DFT results

Compound; Space group; System; Method; Remark; Result
rhombohedral CaNi4O8; R-3m; -; r²SCAN; -; "density of states within about 0.4 eV of the Fermi level 0.291 states/eV per atom; spin polarisation near the Fermi level 13.22 %; largest spin moment on one atom 1.685 μB"
triclinic Hf4ZrSc3Al12; P1; -; GGA-PBEsol; -; computed band gap 0.00 eV
CaCu2O3; Pmmn; Pd substituting for Cu, 1 in 16; r²SCAN; -; density of states within about 0.4 eV of the Fermi level 0.272 states/eV per atom
double perovskite Ca2FeOsO6; P21/c; (010) surface, 11.0 Å film; GGA-PBEsol; doubtful; ionization potential 4.66 eV
orthorhombic Ta2TiC3; Pmmm; nitrogen-for-carbon substitution (site 2 of 4), x_N = 16.7%; rev-vdW-DF2; -; density of states within about 0.4 eV of the Fermi level 0.340 states/eV per atom
orthorhombic SrZnGa2Sn; Imm2; (100) slab, 8.9 Å thick; rMS-RPBEl; -; computed band gap 0.00 eV
YZn2Ga; P63/mmc; (10-10) surface, 11.1 Å film; r²SCAN; -; density of states within about 0.2 eV of the Fermi level 0.318 states/eV per atom
Nb2W8Mo; C2/m; (001) surface, 20.5 Å film; r²SCAN; -; density of states within about 0.2 eV of the Fermi level 0.567 states/eV per atom
rhombohedral Zr6NbC7; R-3m; neutral vacant zirconium site (site 2 of 3), 42-atom supercell, elemental reference states; HSE; doubtful: it includes the strain energy of another functional's geometry; formation energy 9.11 eV
monoclinic BiAl2BO6; C2; -; GGA-PBEsol; -; elastic Debye temperature 425.7 K
monoclinic SbGaS2Te; Cc; -; HSE; -; "computed smallest direct gap 1.802 eV; hole mass (harmonic mean over directions) 0.365 m_e"
monoclinic Mg3La4; P2/m; -; SCAN+rVV10; -; density of states within about 0.4 eV of the Fermi level 1.255 states/eV per atom